zinc-blende SiGe, 1 + 1 superlattice by LAK -> volume 22.2 Å³ per atom
CdF2, sheet, two layers, turned 180°, F over F by LDA -> computed band gap 3.36 eV
BiInSeTe2, sheet, two layers, turned 180°, Te over In by PBEsol+D3 (remark: doubtful) -> ionization potential 5.46 eV
Cs2CdPbBr6 in P4/mmm, 1 + 1 superlattice by PBEsol -> hole mass (harmonic mean over directions) 0.195 m_e, shear modulus (Hill average) 9.89 GPa, Young's modulus (Hill average) 26.08 GPa, Poisson's ratio (Hill average) 0.319, longitudinal speed of sound in a polycrystal 2.788 km/s, transverse speed of sound in a polycrystal 1.438 km/s